Computed values

Calculations on a (0001) slab of beta-Ge₃N₄ (P6₃/m) (film thickness 4.7 Å) with HSE06@PBE yield a CBM depth below vacuum of 5.60 eV. Calculations on a neutral vacant Cr site in Mo₃CrN₄ (P6̄m2) (supercell of 32 atoms) with GGA-PBE yield a near-Fermi-level density of states (DOS, window half-width ≈ 0.4 eV) of 0.454 states/eV per atom. Calculations on a (110) slab of clausthalite (PbSe) (film thickness 11.0 Å) with r²SCAN yield a VBM depth below vacuum of 4.55 eV. With GGA-PBEsol, we obtain for PtNi3GeSi3 (Pm) a near-Fermi-level density of states (DOS, window half-width ≈ 0.4 eV) of 0.305 states/eV per atom. With HSE06+D3(BJ), we obtain for a sheet of Sb2Te3 (R-3m) (1 layer) a VBM depth below vacuum of 5.12 eV. Calculations on a (110) slab of YSc₂In₂N₅ (C2/m) (film thickness 9.4 Å) with GGA-PBE yield a surface formation energy of 1.78 J/m2. Calculations on a nanosheet of PtSTe (P6₃mc) (2 layers thick) with PBE+D3(BJ) yield a near-Fermi-level density of states (DOS, window half-width ≈ 0.2 eV) of 0.749 states/eV per atom. With GGA-PBEsol, we obtain for the (001) surface of rock-salt ZrN (Fm-3m) (11.4 Å film) a surface formation energy of 1.62 J/m2. Calculations on a (100) slab of rutile-type CrO₂ (film thickness 11.0 Å) with GGA-PBEsol yield a near-Fermi-level density of states (DOS, window half-width ≈ 0.2 eV) of 0.350 states/eV per atom, a near-E_F spin polarization of 99.89 % and a maximum site-projected spin moment of 2.115 μB. Calculations on a substitutional Bi impurity at the Sn site (site 3 of 3) in Sn₃SSe₅ (P3m1) (1/12 substitution) with PBE+D3(BJ) (remark: doubtful: the moment doesn't fit the electron count, so bands are partly filled on this k-mesh) yield a net spin magnetization integrated over the cell of 0.555 μB and a maximum site-projected spin moment of 0.043 μB. With GGA-PBE, we obtain for K2TaNbO6 (P4/mmm) a lattice constant a of 4.025 angstrom and a lattice constant c of 8.051 angstrom. With r²SCAN, we obtain for a (0001) slab of corundum-type In₂O₃ (R3̄c) (film thickness 4.9 Å) (remark: doubtful: it includes the strain energy of another functional's geometry) a surface formation energy of 1.40 J/m2.